r2SCAN+U (on a learned potential's structures, which DFT didn't relax again where its forces were small, with any size correction from that potential's own relaxations) gives Al4V2O9 (P-3c1) a hydrogen interstitial migration energy along the most favorable pathway of 0.79 eV. r2SCAN+U (on a learned potential's structures, which DFT didn't relax again where its forces were small, with any size correction from that potential's own relaxations) predicts that MnFeO2 (C2/m) (ion: H, by: interstitial, directions: 1) (remark: here with no correction for the supercell's size) has a hydrogen interstitial migration energy along the most favorable pathway of 0.37 eV.